Simulation summary

uncovered W(100) substrate, one impact of a neutral 15 eV He atom, 0° off-normal, 0 K slab, initial line of flight 1.86 and 1.99 Å from two W atoms of the top layer, depth z positive into the slab from the outermost host atom by r2SCAN molecular dynamics (remark: one trajectory, not a mean) -> kinetic energy carried by the projectile 17.4 fs into the trajectory 6.37 eV, kinetic energy carried by the projectile 20.8 fs into the trajectory 6.10 eV, kinetic energy carried by the projectile 22.8 fs into the trajectory 0.26 eV, kinetic energy carried by the projectile 30.5 fs into the trajectory 3.89 eV, kinetic energy carried by the projectile 41.7 fs into the trajectory 9.17 eV, kinetic energy carried by the projectile 50.5 fs into the trajectory 10.99 eV
initially bare Si(100), with buckled dimers (p(2×2)), after adding 10.2 Cl per nm², one impact of a neutral 25 eV Ar atom, incident along the normal, aimed at a point 0.1 Å from the middle of the widest gap between the top atoms, on a line that passes 0.29 Å from Cl 1.1 Å below the top and 0.60 Å from Si 3.0 Å below the top, slab at 0 K, depths below the host's highest atom, negative above it by r2SCAN molecular dynamics (remark: one trajectory, not a mean) -> kinetic energy carried by the projectile 60.1 fs into the trajectory 1.07 eV, kinetic energy carried by the projectile 91.1 fs into the trajectory 0.61 eV, kinetic energy carried by the projectile 164.9 fs into the trajectory 0.62 eV, kinetic energy carried by the projectile 200.9 fs into the trajectory 0.62 eV, kinetic energy carried by the projectile 236.9 fs into the trajectory 0.62 eV, kinetic energy carried by the projectile 308.9 fs into the trajectory 0.61 eV
uncovered Pt(111) substrate, one impact of a neutral 4 eV Xe atom, incidence angle 45° from the surface normal, impact parameters 1.37 and 0.74 Å to two top-layer Pt atoms, slab at 0 K, depth measured from the topmost host atom, positive inward by r2SCAN molecular dynamics (remark: one trajectory, not a mean) -> kinetic energy carried by the projectile 1.3 fs into the trajectory 4.06 eV, kinetic energy carried by the projectile 27.2 fs into the trajectory 4.09 eV, kinetic energy carried by the projectile 53.7 fs into the trajectory 4.11 eV, kinetic energy carried by the projectile 80.2 fs into the trajectory 4.03 eV, kinetic energy carried by the projectile 107.3 fs into the trajectory 3.71 eV, kinetic energy carried by the projectile 136.3 fs into the trajectory 2.38 eV
free sheet of graphene, one impact of a neutral 35 eV Ar atom, 0° off-normal, 0 K slab, initial line of flight 1.10 and 1.11 Å from two C atoms of the top layer, depth z positive into the slab from the outermost host atom by r2SCAN molecular dynamics (remark: one trajectory, not a mean) -> kinetic energy carried by the projectile 1 fs into the trajectory 35.02 eV, kinetic energy carried by the projectile 6 fs into the trajectory 34.61 eV, kinetic energy carried by the projectile 11.1 fs into the trajectory 31.51 eV, kinetic energy carried by the projectile 16.7 fs into the trajectory 19.88 eV, kinetic energy carried by the projectile 19.5 fs into the trajectory 12.97 eV, kinetic energy carried by the projectile 27.1 fs into the trajectory 2.18 eV
fluorinated m-HfO$_{2}$($\bar{1}$11) (18.3 F/nm²), one impact of a neutral 15 eV Ar atom, incident along the normal, aimed at a point 0.1 Å from the middle of the widest gap between the top atoms, on a line that passes 1.73 Å from F 1.0 Å above the top and 1.85 Å from F 0.3 Å above the top, slab at 0 K, at the moment of the greatest force on the projectile by r2SCAN molecular dynamics (remark: the total energy wasn't well conserved; one trajectory, not a mean) -> projectile kinetic energy E$_{k}$ 1.96 eV
uncovered Ru(0001) substrate, one impact of a neutral 25 eV Ar atom, launched straight down at a 0 K slab, toward a spot 0.1 Å from the highest Ru atom, on a line 0.10 Å from a top Ru and 1.48 Å from another Ru 2.0 Å below the top, depths counted down from the highest host atom, negative values lying above it by r2SCAN molecular dynamics (remark: one trajectory, not a mean) -> kinetic energy carried by the projectile 1.2 fs into the trajectory 25.03 eV, kinetic energy carried by the projectile 7.1 fs into the trajectory 24.99 eV, kinetic energy carried by the projectile 13 fs into the trajectory 24.88 eV, kinetic energy carried by the projectile 19 fs into the trajectory 23.81 eV, kinetic energy carried by the projectile 25.5 fs into the trajectory 10.96 eV, kinetic energy carried by the projectile 28.4 fs into the trajectory 1.62 eV
rearranged form of amorphous SiO2 with F, one impact of a neutral 25 eV Ar atom, incident along the normal, on a line that passes 0.56 Å from F 1.4 Å below the top and 0.92 Å from Si 2.3 Å below the top, slab at 0 K, depths below the host's highest atom, negative above it by r2SCAN molecular dynamics (remark: the total energy wasn't well conserved; one trajectory, not a mean; a learned potential made the glass) -> kinetic energy carried by the projectile 1.2 fs into the trajectory 25.02 eV, kinetic energy carried by the projectile 7.1 fs into the trajectory 24.88 eV, kinetic energy carried by the projectile 13.1 fs into the trajectory 22.96 eV, kinetic energy carried by the projectile 19.8 fs into the trajectory 12.70 eV, kinetic energy carried by the projectile 30.8 fs into the trajectory 4.07 eV, kinetic energy carried by the projectile 48 fs into the trajectory 2.17 eV